Ru(CH2CHCHCH)(PhEt) adsorbed on Ru(10-15), PhEt: ethylbenzene by rev-vdW-DF2 (remark: this method missed its lab check) → energy of formation from Ru(s), CH4(g) and H2(g) 7.55 eV
cubic SrTiO3 (Pm-3m), interstitial Cl by r2SCAN with HSE06 band edges (remark: a lower state may be missing; the guest may have taken a host atom's site; the host's gap is unsure; the carriers probably lie mostly on the host's atoms) → (+/-) transition level above the valence band 1.92 eV, (+/-) transition level below the conduction band 1.41 eV
isolated Na⁰–Zr⁰ atom pair, lowest-energy electronic state found by scalar-relativistic r2SCAN → ΔE from the lowest to the next-lowest electronic configuration found at R = 0.2 Å 0.73 eV, ΔE from the lowest to the next-lowest electronic configuration found at R = 0.25 Å 0.25 eV, ΔE from the lowest to the next-lowest electronic configuration found at R = 0.3 Å 0.87 eV, ΔE from the lowest to the next-lowest electronic configuration found at R = 0.35 Å 0.74 eV, ΔE from the lowest to the next-lowest electronic configuration found at R = 0.4 Å 0.41 eV, ΔE from the lowest to the next-lowest electronic configuration found at R = 0.45 Å 0.16 eV
diamond cubic Si (Fd-3m), As on Si's site next to interstitial Cl, in its lowest form at each charge by HSE06 (remark: the pair may not be bound) → (2+/0) transition level above the valence band 0.45 eV, linear pressure coefficient of ε(+2/0) − E_VBM -7 meV/GPa, pressure coefficient of EC − ε(+2/0) -11 meV/GPa
single copper adatom on Ta(110) whose surface layer is a quarter Ge by transition-state theory on PBEsol with r2SCAN+rVV10's prefactor (remark: not checked against measurements; the clean slab's structure differs between functionals; the added element's arrangement is assumed; the prefactor is assumed, and may be tenfold off) → kex per path, adatom ↔ surface atom (T = 25 °C) 86000 s⁻¹, kex per path, adatom ↔ surface atom (T = 100 °C) 2.9e+06 s⁻¹, kex per path, adatom ↔ surface atom (T = 250 °C) 1.6e+08 s⁻¹, kex per path, adatom ↔ surface atom (T = 400 °C) 1.5e+09 s⁻¹
a-InZnO (In:Zn = 1:1), Zn atom (bonded to 4 O and 1 H; to 4 O without the defect; 1.93 Å from the defect) at an O vacancy holding one H (charge +1; as H on metal; the missing O was bonded to 1 In and 3 Zn; nearest metals Zn at 1.9 Å, In at 1.9 Å, Zn at 2.1 Å, Zn at 2.6 Å and Zn at 3.3 Å) by r2SCAN (remark: not checked against measurements; a learned potential made the glass; without the cell's charged background, about 0.2 eV higher per unit of positive charge; with the core hole its sign may differ) → initial-state Zn 1s binding energy relative to the average for zinc in the defect-free film 0.57 eV, initial-state ΔBE(Zn 1s) vs. the same atom without the defect 0.68 eV
RhCl(PF3)2(a) → Rh(PF3)2(a) + Cl(a) on the Rh(111) surface with a preadsorbed hydrogen density of 12.7 atoms/nm², lateral cell area: 1.57 nm² by rev-vdW-DF2 → breaking Rh-Cl bond distance at the TS 3.09 Å, magnitude of the imaginary vibrational wavenumber at the saddle point, slab kept rigid 53 cm⁻¹, q_ads(TS), net Bader charge -0.30 e, ZPE correction to the forward barrier -0.01 eV
a-Si2N2O (NH2: 1.7 nm⁻², OH: 3.4 nm⁻², NH: 3.4 nm⁻²), reaction O-H* + HfCl4 → O-HfCl3* + HCl, 1.18 nm² surface unit cell, gas-phase pressure of 10 Pa by transition-state theory on r2SCAN+rVV10 (remark: this method missed its lab check on sticking probabilities; includes a surface proton's move; its edge-sharing tetrahedra may be unusually reactive; one patch of a glass that a learned potential made; the adsorbed by-product has given its proton to another atom; the saddle may be that of another motion; the slab has a lower form) → log10 of the net rate per site in s⁻¹ at 150 °C, ignoring competing reactions -0.3, log10 of the net rate per site in s⁻¹ at 250 °C, ignoring competing reactions 2.7, log10 of the net rate per site in s⁻¹ at 350 °C, ignoring competing reactions 3.9, log10 of the net rate per site in s⁻¹ at 450 °C, ignoring competing reactions 3.8
monoclinic HfO2(-111) hydroxylated to 2.3 bridged and 2.3 terminal OH groups/nm², C atom (in C7H9Ru; bonded to 3 C and Ru) of the adsorbed product of the step O-H* + Ru(EtCp)2 → O-Ru(EtCp)* + EtCpH, 0.76 nm⁻² coverage by PBEsol ΔSCF on r2SCAN+rVV10 geometries (remark: its lab check passed, but had no case like this; the product may have lower forms) → C 1s BE (vs. E_vac of the adsorbate-free surface, one-point calibration to experiment) 290.27 eV
a free-standing (101) film of 4 cation layers cut from tetragonal (P42/nmc) Hf0.5Zr0.5O2, indexed on a 3.6 × 3.6 × 5.2 Å cell, Hf and Zr in alternate planes, bare by r2SCAN+rVV10 (remark: not checked against measurements) → average nearest-neighbour bond length in cation plane 1 starting from the higher-vacuum-level face 2.159 Å, average nearest-neighbour bond length in cation plane 2 starting from the higher-vacuum-level face 2.158 Å, average nearest-neighbour bond length in cation plane 3 starting from the higher-vacuum-level face 2.159 Å, average nearest-neighbour bond length in cation plane 4 starting from the higher-vacuum-level face 2.159 Å
the reaction AlH2* + CuCl* → AlH2Cl* + Cu* on Al-terminated θ-CuAl2(001) by rev-vdW-DF2 (remark: this method missed its lab check; the saddle is only one stage's, and another may be higher; a lower minimum lies just before the saddle; DFT didn't follow the whole path) → E_act vs. separately adsorbed reactants 0.33 eV
a-InGaZnO4, O vacancy holding one H (charge 0; as H on metal; the missing O was bonded to 3 In and 1 Ga; nearest metals Ga at 1.7 Å, In at 2.0 Å, In at 2.3 Å, In at 2.5 Å and Ga at 3.4 Å) by HSE06 on r2SCAN geometries (remark: not checked against measurements; a learned potential made the glass; this form is never the stable one in HSE06) → standard deviation σ of the entire In, Ga and H hyperfine pattern in ESR 44.1 mT, root-mean-square width of the entire electron spin resonance spectrum arising from indium, gallium and hydrogen hyperfine interactions (neglecting the nucleus that broadens it most) 34.5 mT, spin PR (fraction of the ~170-atom supercell) 0.045
a-InGaZnO (In:Ga:Zn = 2:1:1), O atom (of a hydroxyl; neighbours In at 2.20 Å (which has 5 O), Zn at 2.27 Å (4 O), In at 2.49 Å (6 O); H at 0.977 Å; 0.98 Å from the defect) at interstitial H (charge +1; as a hydroxyl; nearest metals Zn at 2.6 Å, In at 2.6 Å, In at 2.6 Å, Zn at 3.0 Å and Ga at 3.0 Å) by r2SCAN (remark: such values missed their lab check; a learned potential made the glass; the sign means little, as η is near 1) → ¹⁷O quadrupole coupling C_Q (eQV_zz/h) 5.77 MHz, asymmetry parameter η of the electric field gradient tensor 0.90
HF-mediated splitting of the Sn–O bond in the Sn(OH)3-OSi(OH)3 cluster model of tin silicate in aqueous media, 3 additional explicit water molecules, 1 M etchant, pathway in which the metal first binds the incoming group by ωB97M-V/C-PCM//B3LYP-D4 (remark: this method missed its lab check; the metal has fewer neighbors than in many solids, so may react far more easily than its film; the metal may hold too few waters; ωB97M-V's barriers on metals are below measured ones; forms with a further bridge, which can be much lower, were left out) → free energy of activation ΔG_act (25 °C, max. rise from reactants or any prior minimum, even off-path) 51.6 kJ mol⁻¹, log10 of the Eyring rate constant per bond (s⁻¹) at 25 °C and 1 M etchant 3.8
4H-SiC (space group P6₃mc) with 1.56% of the Si atoms replaced by Ge (7.6×10²⁰ cm⁻³), dopants: neutral and periodic, site: hexagonal, neighbors: 4 C, lattice: undoped r2SCAN, site symmetry: 3m, SOC: off by r2SCAN (remark: not checked against measurements; another form is close in energy, and other methods may prefer it) → doping-induced valence band edge shift (aligned at the host cores) 0.005 eV, fraction of spectral weight preserved at the valence band edge 99 %, VBM weight on Ge 0.6 %, CBM shift upon doping, with host-core alignment 0.011 eV, band-unfolding weight of the CBM state 99 %, Ge character at the bottom of the conduction band 1.0 %
isolated Y⁰–Os⁰ atom pair, lowest-energy state found, with respect to the isolated atoms by scalar-relativistic r2SCAN (remark: not checked against measurements) → pair potential V(r) at r = 0.35 Å 10001.9 eV, pair potential V(r) at r = 0.4 Å 6876.1 eV, pair potential V(r) at r = 0.45 Å 4831.0 eV, pair potential V(r) at r = 0.5 Å 3415.4 eV, pair potential V(r) at r = 0.6 Å 1807.8 eV, pair potential V(r) at r = 0.7 Å 1035.9 eV